## freestanding ($\bar{1}$11)-oriented monoclinic HfO$_{2}$ (P21/c) thin film with a thickness of 6 cation layers, bare slab, 2 Nd_Hf + 1 V_O per 44 Å² cell, Nd in the 2nd cation layer
LDA on r²SCAN+rVV10 geometries results
remark: not checked against measurements
solution energy (taking up hexagonal Nd2O3 and giving off monoclinic HfO2): 0.437 eV per Nd
change on doping in the vacuum-level step (face near the dopants minus far face): 0.06 eV